Computed values

orthorhombic BaSrBi (Imm2, #44) (-1.2% biaxial strain in the (100) plane) was studied in PBE, where its length of lattice vector a equals 5.292 angstrom, its unit-cell parameter b equals 5.228 angstrom, its c lattice constant equals 18.47 angstrom, its theoretical density equals 5.642 g/cm^3, its mean distance to the closest neighbouring atom equals 3.501 angstrom and its minimum first-shell distance around Bi equals 3.455 angstrom.
RuRhAl2 (P4/mmm) was studied in PBEsol, where its length of lattice vector a equals 2.971 angstrom, its c lattice constant equals 5.951 angstrom, its theoretical density equals 8.152 g/cm^3 and its mean distance to the closest neighbouring atom equals 2.565 angstrom.
Within r2SCAN+rVV10, 2H-molybdenum(IV) telluride is found to have a length of lattice vector a of 3.546 angstrom, a c lattice constant of 14.21 angstrom, a theoretical density of 7.538 g/cm^3, a mean distance to the closest neighbouring atom of 2.724 angstrom, a minimum first-shell distance around Mo of 2.724 angstrom and a maximum distance from Mo to its first-shell neighbors of 2.724 angstrom. Experimentally, it has a = 3.52, c = 13.97 Å (hexagonal) and a density of 7780 kg/m³, or 7.78 g/cm³.
ZnGeTi2O6 (R3) (-2% biaxial strain in the (0001) plane) was studied in r2SCAN, where its length of lattice vector a equals 5.037 angstrom, its c lattice constant equals 15.07 angstrom, its theoretical density equals 4.960 g/cm^3, its mean distance to the closest neighbouring atom equals 1.911 angstrom, its minimum first-shell distance around O equals 1.857 angstrom and its maximum distance from O to its first-shell neighbors equals 2.031 angstrom.
SnSiC2 (P63mc) was studied in PBE, where its length of lattice vector a equals 3.346 angstrom, its c lattice constant equals 11.02 angstrom, its theoretical density equals 5.312 g/cm^3 and its mean distance to the closest neighbouring atom equals 1.961 angstrom.
tetragonal Be12Pt (I4/mmm, #139) (+2.25% uniaxial strain along [001]) was studied in PBE, where its length of lattice vector a equals 7.228 angstrom, its c lattice constant equals 4.279 angstrom, its theoretical density equals 4.505 g/cm^3, its mean distance to the closest neighbouring atom equals 2.166 angstrom, its minimum first-shell distance around Be equals 2.107 angstrom and its maximum distance from Be to its first-shell neighbors equals 2.644 angstrom. Experiment gives unstrained Be12Pt (I4/mmm) a density of 4.521 g/cm³ (X-ray density). Experiment gives unstrained Be12Pt (ThMn12 type, I4/mmm) a = 7.237, c = 4.252 Å.
Within PBE, a sheet of WSeTe is found to have a length of lattice vector a of 3.437 angstrom, a mean distance to the closest neighbouring atom of 2.619 angstrom, a z_max − z_min of the atomic positions of 3.496 angstrom, a minimum first-shell distance around W of 2.564 angstrom and a maximum distance from W to its first-shell neighbors of 2.729 angstrom.
Within PBE, sellaite (magnesium difluoride) (+0.8% uniaxial strain along [110]) is found to have a length of lattice vector a of 4.703 angstrom, a c lattice constant of 3.077 angstrom, a theoretical density of 3.040 g/cm^3, a mean distance to the closest neighbouring atom of 2.015 angstrom, a minimum first-shell distance around Mg of 2.010 angstrom and a maximum distance from Mg to its first-shell neighbors of 2.026 angstrom. When unstrained MgF2 (rutile, P42/mnm) is measured, a = 4.64, c = 3.06 Å. When unstrained MgF2 (sellaite, rutile type, P42/mnm) is measured, the density is 3.177 g/cm³ (291 K, X-ray diffraction).